| compound | space group | case | theory | remark | result |
|---|---|---|---|---|---|
| Hf3Te2 | I4/mmm, No. 139 | Pb substitutional on Hf (13-fold site), substitution level 1/15 | r2SCAN | - | D(E) averaged from about 0.4 eV below to about 0.4 eV above EF 0.502 states/eV per atom |
| Co2Pt3Ni | P-3, No. 147 | neutral Pt vacancy, 36-atom host supercell | HSEsol | doubtful: the cells may be in different spin or electronic states, so their differences needn't come from the stated change | D(E) averaged from about 0.4 eV below to about 0.4 eV above EF 0.291 states/eV per atom; spin polarization near the Fermi level -3.33 %; net spin magnetization integrated over the cell 38.3 μ_B; highest spin moment of any atom 2.417 μ_B |